{"formula": "CaAg2SnS4", "sg": "P-42m", "xc": "DFT (r2SCAN)", "E_form [eV atom⁻¹]": -0.78}
{"formula": "Cu6SrAs4", "sg": "I4/mmm, no. 139", "xc": "optB86b-vdW", "E_form [eV atom⁻¹]": -0.22}
{"formula": "MnPt2Al4", "sg": "R-3m", "xc": "DFT (r2SCAN)", "E_form [eV atom⁻¹]": -0.89}
{"formula": "Pt3Sm2Ge5", "sg": "Ibam, no. 72", "xc": "DFT (r2SCAN)", "E_form [eV atom⁻¹]": -0.87}
{"formula": "LiV2O5", "sg": "Pmn21", "xc": "r²SCAN+U", "E_form [eV atom⁻¹]": -2.41}
{"formula": "GaAgLiF5", "sg": "C2/c, no. 15", "xc": "DFT (r2SCAN)", "E_form [eV atom⁻¹]": -2.56}
{"formula": "GeAsSe", "sg": "C2/m, no. 12", "xc": "r²SCAN+rVV10", "E_form [eV atom⁻¹]": -0.14}
{"formula": "Ti3O3N2", "sg": "Cmcm, no. 63", "xc": "hybrid DFT (HSE06)", "E_form [eV atom⁻¹]": -2.50}
{"formula": "V3Ca5O12", "sg": "Pnma, no. 62", "xc": "r²SCAN+U", "E_form [eV atom⁻¹]": -3.03}
{"formula": "AlPtNaO4", "sg": "Imma, no. 74", "xc": "r²SCAN+rVV10", "E_form [eV atom⁻¹]": -1.93}
{"formula": "Ag4NaF5", "sg": "I4/m, no. 87", "xc": "DFT (r2SCAN)", "E_form [eV atom⁻¹]": -1.51}
{"formula": "AgPSe3", "sg": "C2/m, no. 12", "xc": "DFT (r2SCAN)", "E_form [eV atom⁻¹]": -0.11}